First-principles data

Crystal & Symmetry & Case & Theory & Remark & Result \\
\hline
La$_4$Pt$_4$BiSb$_3$ & P$\bar{4}$3m & - & MACE-MPA-0+D3(BJ) (machine-learned potential) & - & Hill shear modulus 29.66 GPa; E$_{Hill}$ 80.77 GPa; highest phonon frequency at q = 0 for the cell used in the calculation 149.3 cm-1; ΔH$_{mix}$ relative to LaPtBi (F$\bar{4}$3m) and LaPtSb (F$\bar{4}$3m) -0.467 meV/atom; Poisson's ratio (Hill) 0.362; longitudinal wave speed c$_L$ in a polycrystal 3.663 km/s \\
In$_2$Ga$_2$AlAs$_5$(100) surface & Imm2 & slab thickness = 4.1 Å & GGA-PBE & doubtful: it includes the strain energy of another functional's geometry & γ$_{surf}$ 0.42 J m-2 \\
tungsten diselenide & - & P atom occupying a Se lattice site in a sheet, biaxially strained in plane by +1%, doped at 1 in 24 & GGA-PBE & doubtful & E$_{vac}$ − E$_F$ 5.23 eV \\
BaMgGe(100) surface & P4/nmm & slab thickness = 9.3 Å & GGA-PBE & - & E$_{vac}$ − E$_F$ 2.56 eV \\
PbSb2O6-type SrSb2O6 & P-31m & neutral Li interstitial, 27-atom cell, from the pure elements & GGA-PBE & doubtful: it includes the strain energy of another functional's geometry & energy of formation -0.53 eV \\
TiCu$_2$Al & P4mm & - & r2SCAN meta-GGA & - & D(E) averaged from about 0.2 eV below to about 0.2 eV above E$_F$ 0.578 states/eV per atom; average electron speed at the Fermi level 3.940 10⁵ m/s \\
4H-Ge & P63/mmc & (0001) surface, 13.2 Å film, hydrogen-capped & DFT-LDA & - & electron affinity χ 4.30 eV \\
NbMoS$_4$ & Cm & As atom occupying a S lattice site (site 1 of 4), substitution level 1/24 & r²SCAN+rVV10 & - & D(E) averaged from about 0.4 eV below to about 0.4 eV above E$_F$ 0.455 states/eV per atom \\
Sc$_2$GaN$_3$ & Cmc2$_1$ & - & PET-OMAD-S (machine-learned potential) & - & volume 12.4 Å³/atom \\
PbGeO$_2$ & Pc & two-dimensional (2D) nanosheet, 2 layers thick & DFT-LDA & - & cleavage energy 0.35 J m-2 \\
MoGeSi & I4mm & - & rSCAN & doubtful: it includes the strain energy of another functional's geometry & ΔE$_f$ -0.26 eV atom⁻¹ \\
L12 Ag$_3$In(111) surface & - & slab thickness = 9.8 Å & r²SCAN+D4 & - & E$_{vac}$ − E$_F$ 4.40 eV \\
ordered In$_{0.75}$Ga$_{0.25}$Se & P3m1 & neutral vacant In site (site 2 of 3), 32-atom supercell, referenced to the pure elements & DFT-LDA & doubtful: it includes the strain energy of another functional's geometry & energy of formation 2.43 eV \\
ordered Sb$_2$Se$_{1.5}$Te$_{1.5}$ & Cm & - & PBE+D3(BJ) & - & unit-cell edge length a 19.49 Å; unit-cell edge length b 4.148 Å; lattice parameter c 7.185 Å; density 6.376 g/cm³; ⟨d$_{NN}$⟩ 2.890 Å; conventional-cell β 97.09 degrees \\
Al$_2$InGaO$_6$ & R3 & - & HSE06@PBE & - & theoretical width of the largest electronic gap close to E$_F$ 4.854 eV; theoretical occupied-unoccupied gap 4.854 eV \\
CaCu5-type LaCu$_5$ & - & Hf atom occupying a La lattice site, Hf doping level: 16.7% & GGA-PBEsol & - & D(E) averaged from about 0.4 eV below to about 0.4 eV above E$_F$ 0.594 states/eV per atom \\
LiCaP & P31m & In atom occupying a Li lattice site, substitution level 1/9 & r2SCAN meta-GGA & - & unit-cell edge length a 6.993 Å; lattice parameter c 4.182 Å; doped-site bond distance d$_{avg}$, averaged over the 12 nearest neighbours 3.106 Å; relative variation of the volume per atom 2.793 % \\
CaMg$_2$Bi$_2$ & P$\bar{3}$m1 & - & PW91 & - & ΔE$_f$ -0.59 eV atom⁻¹ \\
fcc platinum & - & neutral interstitial H atom, 27-atom supercell, referenced to the pure elements & GGA-PBEsol & - & energy of formation 0.48 eV \\
CrNi3 & I4/mmm & - & revPBE & not the ground state & D(E) averaged from about 0.2 eV below to about 0.2 eV above E$_F$ 0.940 states/eV per atom; average electron speed at the Fermi level 2.505 10⁵ m/s; degree of spin polarisation around E$_F$ 42.75 %; largest on-site spin moment 1.520 μ_B \\
ZrTa$_2$Nb$_3$N$_6$ & Cm & neutral vacant N site (next to 3 Nb and 3 Ta), 36-site supercell & GGA-PBEsol & - & average outward movement of the atoms coordinating the defect site -0.008 Å; maximum displacement of a host atom from its unrelaxed position 0.041 Å \\
MgY$_2$C$_2$ & P$\bar{6}$m2 & Ag atom occupying a Mg lattice site, substitution level 1/7 & MACE-MPA-0 (machine-learned potential) & - & energy of substitution 0.51 eV \\
MgCd$_2$Zn$_3$O$_6$ & P31m & - & r²SCAN+D3(BJ)-ATM & - & directional harmonic mean hole mass ⟨1/m$_h$*⟩⁻¹ 0.602 m0; Hill shear modulus 31.20 GPa; E$_{Hill}$ 86.66 GPa; highest phonon frequency at q = 0 for the cell used in the calculation 591.5 cm-1; ΔH$_{mix}$ relative to CdZnO$_2$ (P3m1) and MgZnO$_2$ (P3m1) -7.997 meV/atom; Poisson's ratio (Hill) 0.389 \\
SnSi$_2$Ge$_3$ & Cmc2$_1$ & - & GFN1-xTB (tight binding) & - & volume 24.4 Å³/atom \\